Calculations on a-InGaZnO4 (cooled at 270 K/ps) with interstitial O (Fermi level at the conduction band edge, relative to ½O2) with DD-PBE0 (remark: a learned potential made the glass; not checked against measurements, and a related check on crystals missed) yield a standard deviation over sites of the formation energy (charge 0) of 0.21 eV and a standard deviation over sites of the formation energy (charge -2) of 0.38 eV. Calculations on the reaction Ir(CH2CHCHCH2)Cp(g) + 47/2 H2O2(g) → Ir(s) + 9 CO2(g) + 29 H2O(g) with rev-vdW-DF2 (remark: this method missed its lab check, putting depositions too far uphill) yield an electronic reaction energy of -74.41 eV, a reaction free energy with each gas at 1 bar (200 °C) of -83.49 eV, a reaction free energy with each gas at 1 bar (300 °C) of -85.30 eV and a reaction free energy with each gas at 1 bar (400 °C) of -87.05 eV. With rev-vdW-DF2, we obtain for BuNH2 adsorbed on Ru(0001), with a quarter layer of O in hcp hollows (2×2) (coverage 0.99 per nm², intact) a shortest bond from adsorbate N to surface Ru of 2.23 Å. With r2SCAN+rVV10, we obtain for ZrO2, tetragonal, S.G. P42/nmc, 6.25% of cation sites occupied by Si (epitaxially strained to the (001) plane of the polar phase at -3% biaxial strain, in its own lowest-energy orientation, single Zr30Si2O64 SQS) (remark: not checked against measurements; the tetragonal cell is distorted, and is tetragonal only on average) a shortest edge of the pseudocubic cell of 4.897 Å, a middle edge of the pseudocubic cell of 5.147 Å and a longest edge of the pseudocubic cell of 5.272 Å. With r2SCAN-D4/SMD//B3LYP-D4, we obtain for the aqueous cleavage of the Si-N bond of Si(OH)3-NHSiF3 (a cluster model of silicon nitride) by water (3 further explicit waters, in pure water, associative path) (remark: this method missed its lab check; the change with temperature is unreliable; ωB97M-V's Si-N barriers are far below those from measured etch rates) a log10 of the Eyring rate per bond in s⁻¹ (80 °C, in pure water) of 0.8 and a log10 of the Eyring rate per bond in s⁻¹ (160 °C, in pure water) of 1.2. With rev-vdW-DF2//r2SCAN+rVV10, we obtain for the reaction C2H5S* → C2H5* + S* at a full inhibitor layer of ethanethiol (bound by EtSH → C2H5S* + ½ H2; 5.9 per nm²) on pristine Mo(110) (surface cell area 1.54 nm²) (remark: r2SCAN+rVV10 missed its lab check on layers' densities and losses) an activation barrier of 0.60 eV. With HSE06-D3(BJ)//r2SCAN+rVV10, we obtain for the reaction O-H* + Hf(NMe2)4 → O-Hf(NMe2)3* + HNMe2 (Hf(NMe2)4 = tetrakis(dimethylamido)hafnium) at a full inhibitor layer of ethanol (bound by EtOH + OH* → C2H5O* + H2O; 4.1 per nm²), less one molecule per cell, on amorphous TiO2 with 4.1 OH per nm² (1.46 nm² cell) (remark: not checked against measurements; one patch of a glass that a learned potential made) a transition-state energy (relative to the separated reactants) of -0.54 eV, an activation barrier (from the adsorbed state) of 1.21 eV, a shift of the transition-state energy by the inhibitor (inhibited less uninhibited surface, each at its best site) of 1.79 eV, a reaction energy (from the separated reactants to the adsorbed products) of -2.35 eV and a reaction energy (from the separated reactants to the separated products) of -1.67 eV. With DD-r2SCAN, we obtain for the C interstitial (C_i) in monoclinic gallium sesquioxide (total magnetic moment 1 μB for q = +1 and 0 μB for q = 0, metastable configuration at q = +1) (remark: one charge is never the lowest (negative U); the host also self-traps holes; such values missed their lab check) a vertical emission energy if radiative (hole capture at charge 0) of 2.29 eV and a vertical photoionization energy (hole release from charge +1) of 4.99 eV. With PBEsol on r2SCAN geometries, we obtain for Ta on Rh's site at the intrinsic stacking fault on (111) in Rh [Fm-3m] (remark: not checked against measurements) a segregation energy (on the site nearest the fault plane, negative if bound) of -0.176 eV. With ωB97M-V//ωB97X-D3(BJ), we obtain for the gas-phase ion-pair formation e⁻ + SeH(OMe) → SeH⁻ + OCH3⁺ (rearranged) + e⁻ (remark: not checked against measurements) a thermochemical threshold energy at 0 K of 7.16 eV. Calculations on the reaction O-Zr(NEtMe)3* + NH3 → O-Zr(NH2)(NEtMe)2* + HNEtMe (co-reactant's ligand exchange; following O-H* + Zr(NEtMe)4 → O-Zr(NEtMe)3* + HNEtMe; the grafted Zr is bonded to one O and one OH of the surface) on α-cristobalite SiO2(101) with 4.9 single silanols per nm² (1.63 nm² cell) with rev-vdW-DF2//r2SCAN+rVV10 (remark: not checked against measurements) yield an adsorption energy before reaction (negative if bound) of -0.75 eV, a reaction energy (from the separated reactants to the separated products) of 0.52 eV, a reaction energy (from the separated reactants to the separated products, at the best site found) of -0.06 eV, a reaction energy (from the separated reactants to the adsorbed products, before desorption) of -0.25 eV and a desorption energy of the gaseous product of 0.77 eV. Calculations on P on O's site in alpha-Al2O3 [R-3c] (charge 0, spin 1/2, about C2 symmetry, nucleus: O with 4 Al at 1.81 to 2.12 Å, 2.79 Å from the atom with the most spin, mean of 2 alike) with r2SCAN on HSE06 geometries yield a quadrupole coupling eQVzz/h of ¹⁷O of 2.14 MHz and a net spin on the atom (in its Voronoi cell) of 0.010 electrons.